r2SCAN + one-dimensional multiphonon theory with HSE06 coupling run on alpha-quartz silicon(IV) oxide, complex formed by As at the Si position and H in an interstitial position (As_Si–H_i), total magnetization (μB): 1 for q = -1, 0 for q = -2, metastable minimum for q = -1 (remark: one charge is never the lowest (negative U); the pair isn't bound at some charges; the repulsion is overstated; depends on where the coupling is taken; such values missed their lab check badly, and real capture can be far faster) finished: direct multiphonon capture cross-section at 300 K (electron capture at charge -1) = 8.2e-23 cm²
r2SCAN+rVV10 run on cation-codoped polar orthorhombic ZrO2 containing Gd (3.12% of cation sites) and Ta (3.12% of cation sites), fully relaxed, one Zr30GdTaO64 SQS, uniform switching through the tetragonal P4_2/nmc structure (remark: not checked against measurements) finished: switching barrier = 38.5 meV per formula unit, energy of the reversed state relative to the start, with the dopants left in place = -2.4 meV per formula unit, spontaneous polarization (half the charge switched along c) = 53.3 μC/cm²